Calculated properties

KIn(C2O4)2·4H2O (space group I41/a)
functional: r2SCAN+rVV10
me* (DOS): 16 m_e
effective DOS Nc (T = 300 K): 1.6e+21 cm⁻³
CB1–CB2 separation: 0.00 eV
hole mass: 7.9 m_e
valence band DOS mass: 18 m_e
effective density of states at the valence band edge at 300 K: 1.8e+21 cm⁻³

Ba1 Ge1 P2 (space group C2/c)
functional: r2SCAN+rVV10
me* (DOS): 0.44 m_e
effective DOS Nc (T = 300 K): 7.3e+18 cm⁻³
CB1–CB2 separation: 0.18 eV
hole mass: 1.2 m_e
valence band DOS mass: 3.7 m_e
effective density of states at the valence band edge at 300 K: 1.8e+20 cm⁻³

C₁₃H₇F₄N (space group Pc)
functional: r2SCAN+rVV10
me* (DOS): 4.4 m_e
effective DOS Nc (T = 300 K): 2.3e+20 cm⁻³
CB1–CB2 separation: 0.00 eV
hole mass: 2.4 m_e
valence band DOS mass: 3.3 m_e
effective density of states at the valence band edge at 300 K: 1.5e+20 cm⁻³

CaCrO(PO4) (space group C2/c)
functional: r2SCAN+U
me* (DOS): 15 m_e
effective DOS Nc (T = 300 K): 1.5e+21 cm⁻³
energy separation to the next conduction band of the same spin: 0.00 eV
hole mass: 3.4 m_e
valence band DOS mass: 11 m_e
effective density of states at the valence band edge at 300 K: 8.7e+20 cm⁻³

C₈H₁₀Br₃Cu₂NO₂ (space group P1̄)
functional: r2SCAN+rVV10
me* (DOS): 9.4 m_e
effective DOS Nc (T = 300 K): 7.3e+20 cm⁻³
CB1–CB2 separation: 0.09 eV
hole mass: 4.8 m_e
valence band DOS mass: 7.7 m_e
effective density of states at the valence band edge at 300 K: 5.4e+20 cm⁻³

C14H20Br3IN2 (space group C2/c)
functional: r2SCAN+rVV10
me* (DOS): 17 m_e
effective DOS Nc (T = 300 K): 1.7e+21 cm⁻³
CB1–CB2 separation: 0.00 eV
hole mass: 28 m_e
valence band DOS mass: 12 m_e
effective density of states at the valence band edge at 300 K: 1.1e+21 cm⁻³

Na2AmF6 (space group P-1)
functional: r²SCAN
me* (DOS): 20 m_e
effective DOS Nc (T = 300 K): 2.2e+21 cm⁻³
energy separation to the next conduction band of the same spin: 0.00 eV
spin splitting between the conduction band edges: 1.86 eV
valence band DOS mass: 15 m_e
effective density of states at the valence band edge at 300 K: 1.4e+21 cm⁻³

CsTlHgCl6 (space group P312)
functional: r2SCAN+rVV10
me* (DOS): 1.1 m_e
effective DOS Nc (T = 300 K): 2.9e+19 cm⁻³
CB1–CB2 separation: 1.09 eV
hole mass: 11 m_e
valence band DOS mass: 16 m_e
effective density of states at the valence band edge at 300 K: 1.6e+21 cm⁻³

Ca2 F2 O2 (space group C2/m)
functional: r²SCAN
me* (DOS): 2.8 m_e
effective DOS Nc (T = 300 K): 1.2e+20 cm⁻³
CB1–CB2 separation: 1.69 eV
hole mass: 2.1 m_e
valence band DOS mass: 4.3 m_e
effective density of states at the valence band edge at 300 K: 2.2e+20 cm⁻³

Lu1 Na5 O16 W4 (space group I4₁/a)
functional: r²SCAN
me* (DOS): 3.9 m_e
effective DOS Nc (T = 300 K): 1.9e+20 cm⁻³
CB1–CB2 separation: 0.06 eV
hole mass: 13 m_e
valence band DOS mass: 13 m_e
effective density of states at the valence band edge at 300 K: 1.1e+21 cm⁻³

Br1 Nd1 O3 Te1 (space group P4/nmm)
functional: r2SCAN+rVV10
me* (DOS): 0.36 m_e
effective DOS Nc (T = 300 K): 5.4e+18 cm⁻³
CB1–CB2 separation: 0.53 eV
hole mass: 1.6 m_e
valence band DOS mass: 6.7 m_e
effective density of states at the valence band edge at 300 K: 4.4e+20 cm⁻³

Cu1 K5 O2 Se1 (space group P4/mmm)
functional: r2SCAN+rVV10
me* (DOS): 2.3 m_e
effective DOS Nc (T = 300 K): 8.5e+19 cm⁻³
CB1–CB2 separation: 1.52 eV
hole mass: 4.9 m_e
valence band DOS mass: 9.6 m_e
effective density of states at the valence band edge at 300 K: 7.5e+20 cm⁻³

Cl3 F1 Mn1 Tl2 (space group Immm)
functional: r2SCAN+U+rVV10
me* (DOS): 1.2 m_e
effective DOS Nc (T = 300 K): 3.1e+19 cm⁻³
energy separation to the next conduction band of the same spin: 0.68 eV
hole mass: 3.9 m_e
valence band DOS mass: 4.4 m_e
effective density of states at the valence band edge at 300 K: 2.3e+20 cm⁻³

CsCoPO4 (space group P21/c)
functional: r2SCAN+U
me* (DOS): 7.4 m_e
effective DOS Nc (T = 300 K): 5.1e+20 cm⁻³
energy separation to the next conduction band of the same spin: 0.00 eV
spin splitting between the conduction band edges: 0.06 eV
hole mass: 25 m_e
valence band DOS mass: 8.3 m_e

SrPaS3 (space group Pnma)
functional: r²SCAN
me* (DOS): 11 m_e
effective DOS Nc (T = 300 K): 9.3e+20 cm⁻³
energy separation to the next conduction band of the same spin: 0.00 eV
hole mass: 17 m_e
valence band DOS mass: 13 m_e
effective density of states at the valence band edge at 300 K: 1.2e+21 cm⁻³

Cd1 Mg2 O3 (space group P3̄m1)
functional: r²SCAN
me* (DOS): 0.33 m_e
effective DOS Nc (T = 300 K): 4.7e+18 cm⁻³
CB1–CB2 separation: 3.98 eV
hole mass: 1.9 m_e
valence band DOS mass: 6.8 m_e
effective density of states at the valence band edge at 300 K: 4.4e+20 cm⁻³